Computed values

Experimentally, Ca2SnO4 (Pbam) has a band gap of 5.05 eV. Within HSE, Ca2SnO4 (I4/mmm) is found to have a theoretical Eg of 4.61 eV.

The (100) surface of As1 Au1 O4 (I-4, No. 82) (thickness t = 6.0 Å) was studied in PBEsol+D3(BJ), where its theoretical Eg equals 1.47 eV.

LiP (P21/c) was studied in HSE, where its theoretical Eg equals 1.49 eV.

Within HISS+SOC, Hg1 S3 Se2 Zn4 (Imm2, No. 44) is found to have a theoretical Eg of 2.36 eV.